Ti<sub>6</sub>SeO<sub>5</sub> (P-62m), -1% biaxial strain in the (10-10) plane | GFN1-xTB (tight binding) | energy relative to the unstrained cell: 2.158 meV/atom | mean in-plane stress, positive in tension: -3.048 GPa
TiPtSi (F-43m), +1% biaxial strain in the (110) plane | r2SCAN meta-GGA | energy relative to the unstrained cell: 3.122 meV/atom | mean in-plane stress, positive in tension: 3.079 GPa
CdHgZn<sub>2</sub>S<sub>4</sub> (R3m), -4.5% uniaxial strain along [11-20] | r2SCAN+D3(BJ) | energy relative to the unstrained cell: 9.193 meV/atom | uniaxial stress, positive in tension: -2.999 GPa
beta-NaFeO2-type MgSiN<sub>2</sub>, -1.2% uniaxial strain along [100] | r2SCAN meta-GGA | energy relative to the unstrained cell: 1.231 meV/atom | uniaxial stress, positive in tension: -3.077 GPa